hexagonal CrPdAs (No. 189) by DFT (r2SCAN) -> average Bader volume of Cr 11.1 Å3, average Bader volume of Pd 17.6 Å3, average Bader volume of As 18.0 Å3
tetragonal PdAuAl4 (No. 123) by DFT (r2SCAN) -> electronic DOS at the Fermi energy 0.35 per eV per atom